1. SiO2 (P1, No. 1), Mg substitutional on Si (Mg_Si) (site 2 of 4), 1 in 8: DD-RSH-CAM (remark: doubtful) calculated width of the largest electronic gap close to EF 6.034 eV [measured: undoped SiO2 (quartz, P3121): band gap = 9.3 eV (single crystal, 298 K, indirect)]